First-principles data

1. ZnF2 (space group Pbcn), (110) surface: r2SCAN surface energy per unit area 0.6 J m⁻²
2. K2MgSnTe4 (space group I-42m), (110) surface: r2SCAN+rVV10 surface energy per unit area 0.3 J m⁻²
3. lithium perchlorate(100) slab (space group Cmcm, no. 63): r2SCAN+rVV10 surface energy per unit area 0.4 J m⁻²
4. HgIn2O4(100) slab (space group Fd-3m, no. 227): r2SCAN (remark: may be polar) surface energy per unit area 1.2 J m⁻²
5. Sr2SiS4 (space group P21), (101) surface: r2SCAN surface energy per unit area 0.4 J m⁻²
6. Zr4PbC3(01-18) slab (space group R-3m, no. 166): r2SCAN surface energy per unit area 1.4 J m⁻²
7. LiCa3Ni (space group Pnma), (101) surface, no spin: r2SCAN surface energy per unit area 0.5 J m⁻²
8. LiSrCu(102) slab (space group Pnma, no. 62): r2SCAN surface energy per unit area 0.6 J m⁻²
9. Fe2MnSi(111) slab (space group F-43m, no. 216): r2SCAN surface energy per unit area 2.1 J m⁻²
10. Ba5Ag2Bi(001) slab (space group I4/mcm, no. 140): r2SCAN surface energy per unit area 0.4 J m⁻²
11. Lu3Al(11-21) slab (space group P6_3/mmc, no. 194): r2SCAN surface energy per unit area 1.3 J m⁻²
12. Tl2SiSe3(1-10) slab (space group P-1, no. 2): r2SCAN surface energy per unit area 0.1 J m⁻²
13. PbBi2Nb2O9 (space group I4/mmm), (105) surface: r2SCAN surface energy per unit area 0.7 J m⁻²
14. Zr5Al3C(21-30) slab (space group P6_3/mcm, no. 193): r2SCAN surface energy per unit area 1.9 J m⁻²
15. ordered In0.75Ga0.25Te(310) slab (space group I-42m, no. 121): r2SCAN surface energy per unit area 0.1 J m⁻²
16. Y2HgO4(001) slab (space group C2/m, no. 12): r2SCAN surface energy per unit area 0.6 J m⁻²
17. Lu3Cu4Si4(114) slab (space group Immm, no. 71): r2SCAN surface energy per unit area 1.7 J m⁻²
18. Bi6VO12(14-50) slab (space group R-3, no. 148): r2SCAN (remark: perhaps lowered by a distortion) surface energy per unit area 0.2 J m⁻²
19. ceria (CeO2) (space group Fm-3m), (110) surface: r2SCAN surface energy per unit area 1.1 J m⁻²; vs expt.: CeO2 (Fm-3m): mean surface energy = 1.16 J/m² (surface enthalpy, anhydrous surface, averaged over facets, calorimetry on nanoparticles)
20. TiNb5(110) slab (space group Cmmm, no. 65): r2SCAN surface energy per unit area 2.2 J m⁻²
21. Ag7Te2Br3(310) slab (space group Cmc2_1, no. 36): r2SCAN surface energy per unit area 0.2 J m⁻²
22. CrB-type titanium monoboride(010) slab: r2SCAN surface energy per unit area 2.1 J m⁻²
23. BaSrMgP2 (space group Cmc21), (150) surface: r2SCAN+rVV10 surface energy per unit area 0.8 J m⁻²
24. Mg2InSbN4(120) slab (space group Pmn2_1, no. 31): r2SCAN surface energy per unit area 1.4 J m⁻²